{"compound": "FeRuBi2O6", "space_group": "R3", "system": "+2% equibiaxial strain in (0001), other strain components zero", "method": "DFT-r2SCAN", "remark": "doubtful: the average over energy may be far from the value at the Fermi level itself, and can even change the other way", "density of states within about 0.2 eV of the Fermi level [states/eV per atom]": 0.372}